r²SCAN+rVV10 predicts that monoclinic Cs₂Hf₂O₅ in C2/m, no. 12 has a K0 of 64 GPa.

r2SCAN predicts that trigonal Sc₃MgB₄H in P3m1, no. 156 has an area-averaged γ of the equilibrium crystal shape (ECS) of 1.03 J/m², a Wulff area ratio A_{hkl}/A_total for the dominant form of 62 %, a Wulff shape flatness of 3.54, an elongation ratio of the Wulff shape of 1, an equilibrium morphology sphericity of 0.72 and a formation energy of a 5 nm nanoparticle of -0.546 eV/atom.